Calculations on InP (111)B covered by YB4 (100) with r2SCAN+rVV10 with HSE06 band edges (remark: this method failed a lab check: a barrier's change between two metals on one substrate) yield a Schottky barrier height for electrons of 0.611 eV and a Schottky barrier height for holes of 0.771 eV.